Computed values

Ge, substitutional hydrogen, charge -3, H relaxed off the site, like an interstitial beside a vacancy by HSE06 (remark: rough, as its electronic state depends on the k-points; rough, as an atom is too loosely held to be harmonic) -> radial force constant for the shortest H–Ge contact (counting Ge atoms neighbouring H or its unrelaxed site) 14.4 eV/Å², longitudinal spring constant between hydrogen and its 2nd through 4th nearest germanium atoms among the neighbors of its relaxed and initial positions 0.2 eV/Å², radial force constant for the 5th to 7th shortest H–Ge contacts (counting Ge atoms neighbouring H or its unrelaxed site) 0.3 eV/Å²